r2SCAN+rVV10 gives triclinic C6H18Cl2CoN18O4 in No. 1 a heat of formation of -0.06 eV per atom.